Simulation summary

At the r2SCAN level, ErFe4Al9Si6 (P42/nmc) shows a Si 3p PDOS per atom integrated over occupied states of 2.8 and a centroid of the occupied Si 3p PDOS (EF = 0) of -4.54 eV. According to r2SCAN, SrRuIrGe2 (I-4m2) has a Ge 4p PDOS per atom integrated over occupied states of 2.9 and a centroid of the occupied Ge 4p PDOS (EF = 0) of -3.51 eV. At the r2SCAN level, Pd3AuZn8 (C2/m) shows a Pd 4d PDOS per atom integrated over occupied states of 9.6, a centroid of the occupied Pd 4d PDOS (EF = 0) of -3.40 eV, an Au 5d PDOS per atom integrated over occupied states of 9.8, a centroid of the occupied Au 5d PDOS (EF = 0) of -5.31 eV, a Zn 3d PDOS per atom integrated over occupied states of 10 and a centroid of the occupied Zn 3d PDOS (EF = 0) of -7.84 eV. According to r2SCAN, LaRuZn4 (Cmmm) has a La 5d PDOS per atom integrated over occupied states of 2.7, a centroid of the occupied La 5d PDOS (EF = 0) of -2.36 eV, a La 4f PDOS per atom integrated over occupied states of 0.3, a centroid of the occupied La 4f PDOS (EF = 0) of -1.26 eV, a Ru 4d PDOS per atom integrated over occupied states of 7.8 and a centroid of the occupied Ru 4d PDOS (EF = 0) of -2.12 eV. According to r2SCAN+rVV10, BiSb2Te3 (P-3m1) has a Bi 6s PDOS per atom integrated over occupied states of 2.0, a centroid of the occupied Bi 6s PDOS (EF = 0) of -11.55 eV, a Bi 6p PDOS per atom integrated over occupied states of 2.7, a Sb 5s PDOS per atom integrated over occupied states of 1.9, a centroid of the occupied Sb 5s PDOS (EF = 0) of -9.39 eV and a Sb 5p PDOS per atom integrated over occupied states of 2.9. At the r2SCAN level, Mg11Rh2 (I-43m) shows a Rh 4d PDOS per atom integrated over occupied states of 9.0 and a centroid of the occupied Rh 4d PDOS (EF = 0) of -1.96 eV. At the r2SCAN level, LaNi9Si2 (I41/amd) shows a La 5d PDOS per atom integrated over occupied states of 2.4, a centroid of the occupied La 5d PDOS (EF = 0) of -2.90 eV, a La 4f PDOS per atom integrated over occupied states of 0.2, a centroid of the occupied La 4f PDOS (EF = 0) of -1.87 eV, a Ni 3d PDOS per atom integrated over occupied states of 8.9 and a centroid of the occupied Ni 3d PDOS (EF = 0) of -1.96 eV. At the r2SCAN level, Y3ZnGe2 (Pnma) shows a Ge 4p PDOS per atom integrated over occupied states of 3.4 and a centroid of the occupied Ge 4p PDOS (EF = 0) of -2.39 eV. According to r2SCAN, AgMgF6 (P-31c) has an Ag 4d PDOS per atom integrated over occupied states of 8.6, an Ag 4d-band center vs. VBM (occupied states) of -4.79 eV, a F 2p PDOS per atom integrated over occupied states of 5.6 and a F 2p-band center vs. VBM (occupied states) of -2.46 eV. According to r2SCAN, RbLuO2 (R-3m) has a Rb 4p PDOS per atom integrated over occupied states of 5.9, a Rb 4p-band center vs. VBM (occupied states) of -10.43 eV, a Lu 5d PDOS per atom integrated over occupied states of 1.3, a Lu 5d-band center vs. VBM (occupied states) of -2.17 eV, a Lu 4f PDOS per atom integrated over occupied states of 14 and a Lu 4f-band center vs. VBM (occupied states) of -1.76 eV. At the r2SCAN+rVV10 level, K6I3Br2Cl (C2/m) shows a K 3p PDOS per atom integrated over occupied states of 6.0, a K 3p-band center vs. VBM (occupied states) of -12.26 eV, an I 5p PDOS per atom integrated over occupied states of 5.7, an I 5p-band center vs. VBM (occupied states) of -0.58 eV, a Br 4p PDOS per atom integrated over occupied states of 5.8 and a Br 4p-band center vs. VBM (occupied states) of -1.32 eV. At the r2SCAN level, La3ZnAl3Ge2 (P-62m) shows a La 5d PDOS per atom integrated over occupied states of 2.3, a centroid of the occupied La 5d PDOS (EF = 0) of -2.29 eV, a La 4f PDOS per atom integrated over occupied states of 0.2, a centroid of the occupied La 4f PDOS (EF = 0) of -1.57 eV, a Zn 3d PDOS per atom integrated over occupied states of 9.9 and a centroid of the occupied Zn 3d PDOS (EF = 0) of -7.80 eV.